A surface Hf atom (bonded to 5 O, and to O of the adsorbate; 1.4 Å below the adsorbate-free surface's top heavy atom) beside reacted atomic O (turned into H2NO (with NH2 from the slab, on Hf)) on aminated m-HfO₂(001) surface with bridging NH₂ and bridging OH coverages of 3.8 and 3.8 nm⁻², respectively (adsorbed at an areal density of 0.95/nm²) was studied in PBEsol ΔSCF on r2SCAN+rVV10 geometries (remark: its lab check passed, but had no case like this; the surface is metastable, as it has a lower form; other products may be lower; less sure for a transition metal in a compound), where its Hf 4f7/2 relative binding energy (substrate line set to zero) equals -0.12 eV.